DFT results

Within WC, ε-SnCu<sub>3</sub> (Pmmn, no. 59) (under 3 GPa) (remark: doubtful: the k-mesh, or the interpolation on it, may be too coarse) is found to have an electronic DOS in a window of about ±0.2 eV centered on the Fermi energy of 0.282 states/eV per atom.

AlGaNSb (P3m1, no. 156) was studied in WC (remark: doubtful), where its electronic DOS in a window of about ±0.2 eV centered on the Fermi energy equals 0.281 states/eV per atom.

Within LDA (VWN), WTi (P2<sub>1</sub>/m, no. 11) is found to have an electronic DOS in a window of about ±0.2 eV centered on the Fermi energy of 1.207 states/eV per atom and a mean magnitude of the group velocity on the Fermi surface of 3.346 10⁵ m/s.

selenium (C2/m, no. 12) (under 6 GPa) was studied in PBE (remark: doubtful), where its electronic DOS in a window of about ±0.2 eV centered on the Fermi energy equals 0.157 states/eV per atom.

Ca<sub>2</sub>OsLiO<sub>6</sub> (Fm-3m, no. 225) was studied in PBEsol, where its electronic DOS in a window of about ±0.2 eV centered on the Fermi energy equals 0.422 states/eV per atom.

Ga<sub>5</sub>PAs<sub>2</sub>Sb<sub>2</sub> (R3m, no. 160) (under 4.5 GPa) was studied in PBEsol (remark: doubtful), where its electronic DOS in a window of about ±0.2 eV centered on the Fermi energy equals 0.028 states/eV per atom.

TiCu (Pm-3m, no. 221) (at the lattice parameters of CuZr) was studied in PBE (remark: doubtful), where its electronic DOS in a window of about ±0.2 eV centered on the Fermi energy equals 0.869 states/eV per atom and its spin polarization around the Fermi energy equals 4.95 %.

V<sub>2</sub>NbSi<sub>6</sub> (C222, no. 21) was studied in LDA (VWN), where its electronic DOS in a window of about ±0.2 eV centered on the Fermi energy equals 0.490 states/eV per atom.